Computed values

a Ru vacancy in a stack of amorphous Al2O3 between Ru(0001) electrodes (4.2 Å inside the electrode from interface 1, at a site bonded to 12 Ru, 10.5×10¹³ per cm²) was studied in PBEsol (remark: one site in one model; not checked against measurements), where its formation energy at the electrode's Fermi level (against hcp Ru) equals 3.05 eV.
N on O's site in a stack of amorphous Al2O3 between TiN(001) electrodes with 5.2 more O per nm² (5.3 Å from the electrode's outer plane at interface 1, in the amorphous Al2O3, at a site bonded to 3 Al, 8.6×10¹³ per cm²) was studied in r2SCAN (remark: one site in one model; the defect moves or rebonds away from this site; includes a wider rearrangement of the stack; a lone defect's would differ; not checked against measurements), where its formation energy at the electrode's Fermi level (against N2 molecules and O2 molecules) equals 4.43 eV.
Within HSE06, Y on Hf's site in a stack of monoclinic HfO2(010) between TiN(001) electrodes with 3.7 more O per nm² (2.8 Å from the electrode's outer plane at interface 1, at a site bonded to 6 O, 9.4×10¹³ per cm²) (remark: one site in one model; a hybrid's energy for a metal is a doubtful reference; not checked against measurements) is found to have a formation energy at the electrode's Fermi level (against hcp Y and hcp Hf) of -0.48 eV.